lone Co adatom at a B-type step edge on the Co(0001) surface
functional: RPBE
minimum Co distance at the step's foot: 2.34 angstrom
QTAIM charge at the foot of the step: 0.03 e
absolute Hirshfeld spin magnetic moment at the base of the step: 2.06 μB